Q: What does r2SCAN meta-GGA give for Li2NpPuN4 [I-4m2]?
A: The absolute local spin moment on Np including SOC is 1.21 μ_B, the absolute local spin moment on Pu including SOC is 3.23 μ_B, the absolute local spin moment on N including SOC is 0.13 μ_B and the net spin moment with SOC is 4.75 μB per formula unit.

Task: estimate the r2SCAN meta-GGA result for AlGaCu2Ir2Ti2 [#115].
Answer: unscreened plasma energy of the conduction electrons 3.82 eV, first (lowest) plasmon energy 16.34 eV, solar absorptance of an opaque sample 50 %, daylight transmittance of a 10 nm film 22 %, width of the hyperbolic region 0.00 eV and ⟨ε_2^inter⟩ (800–2500 nm) 12

Q: What does r2SCAN meta-GGA give for NpCs4F10 [#87]?
A: The Np–F nearest-neighbor distance is 2.12 Å and the Cs–F nearest-neighbor distance is 2.78 Å.

Task: estimate the r2SCAN meta-GGA result for Y13La3O24 [#1].
Answer: ΔH_f -3.82 eV per atom

Q: What does r2SCAN meta-GGA give for La4Ru2Pt [Cc]?
A: The number of electrons in occupied 5d states per Pt atom is 9.0 and the band center ε_5d − E_F of occupied Pt states is -3.31 eV.

Q: What does r2SCAN+rVV10 give for Bi2RbCs2Cl9 [#150]?
A: The electron band mass is 0.72 m_0.

Task: estimate the r2SCAN meta-GGA result for SnAuLi2 [#216] (remark: metallic, and in good metals electrons carry most of the heat).
Answer: Pugh's ductility index (B/G) 2.33, v_l 3.56 km s⁻¹, v_t 1.86 km s⁻¹, mean sound velocity v_m 2.08 km s⁻¹, Debye temp. 241 K and minimum lattice thermal conductivity κ_min 0.61 W/(m·K)

Q: What does r2SCAN meta-GGA give for Zn2PtPd9 [#123]?
A: The resistivity–mean free path product along the worst axis is 14.2 ×10⁻¹⁶ Ω m².